DFT results

At the TPSS level, Nb<sub>3</sub>V<sub>2</sub>Ru<sub>3</sub> in Amm2, No. 38 (remark: doubtful: it includes the strain energy of another functional's geometry) shows an energy of mixing from V5Ru3 and Nb5Ru3 in the Cmmm structure of 40.14 meV/atom.